Computed values

formula & case & method & remark & r(C-N) [Å] & lower end of the C–C bond-length range [Å] & d$_{max}$(C–C) [Å] & vertical distance above the highest heavy atom of the adsorbate-free surface [Å] \\
\hline
clean Si(100)-p(2×2) with buckled dimers & C atom (in C12H29N3Ta; bonded to N and 3 C) of reacted Ta(NtBu)(NEt2)3 (split into C12H29N3Ta (on Si) and C4H10N (on Si)), at a coverage of 0.42/nm² & r²SCAN+rVV10 & other products may be lower & 1.49 & 1.52 & 1.53 & 2.1 \\